First-principles data

Compound & Space group & Case & Method & Remark & Result \\
\hline
La$_{4}$AuBr$_{5}$ & C2/m & - & OFR2 & - & density of states within about 0.2 eV of the Fermi energy 0.554 states/eV per atom \\
YGa$_{4}$ & Imma & - & PBEsol & doubtful & density of states within about 0.2 eV of the Fermi energy 0.304 states/eV per atom \\
Pt2CuZn & I4/mmm & - & HSE06 & - & density of states within about 0.2 eV of the Fermi energy 0.256 states/eV per atom; mean magnitude of the group velocity on the Fermi surface 11.02 10⁵ m/s \\
BaPd$_{2}$Au (10$\bar{1}$0) surface & R$\bar{3}$m & 5.3 Å thick & r2SCAN+SOC & - & density of states within about 0.2 eV of the Fermi energy 0.383 states/eV per atom \\
LaAgZn$_{2}$ (100) surface & Pnma & 10.5 Å thick & BLYP & - & density of states within about 0.2 eV of the Fermi energy 0.748 states/eV per atom \\
VMo$_{4}$ (001) surface & C2/m & 10.7 Å thick & PBEsol & - & density of states within about 0.2 eV of the Fermi energy 0.755 states/eV per atom \\
YZrZn$_{2}$ & P4/mmm & - & PBEsol & - & density of states within about 0.2 eV of the Fermi energy 0.855 states/eV per atom; mean magnitude of the group velocity on the Fermi surface 2.336 10⁵ m/s; Hill-averaged shear modulus G$_{H}$ 37.27 GPa; Hill Young's modulus E$_{H}$ 97.98 GPa; single-crystal elastic constant C11 112.7 GPa; single-crystal elastic constant C12 75.59 GPa \\
CaAg$_{2}$Sn (001) surface & Pmmn & 10.6 Å thick & PBEsol & - & density of states within about 0.2 eV of the Fermi energy 0.279 states/eV per atom \\
LaRuIn & P$\bar{6}$2m & - & HISS & - & density of states within about 0.2 eV of the Fermi energy 0.568 states/eV per atom \\
SrAu$_{2}$AgZn$_{2}$ (11$\bar{2}$0) surface & P$\bar{3}$m1 & 8.9 Å thick & HSE06 & doubtful & density of states within about 0.2 eV of the Fermi energy 0.381 states/eV per atom \\
Hf2NiCu3Al2 & P3m1 & (11-20) surface, 6.2 Å film & vdW-DF & - & density of states within about 0.2 eV of the Fermi energy 0.707 states/eV per atom \\
Cu$_{4}$Al & - & (110) thin film, ~12 Å slab cut parallel to the {210} planes of the cubic parent structure & optPBE-vdW & - & density of states within about 0.2 eV of the Fermi energy 0.314 states/eV per atom \\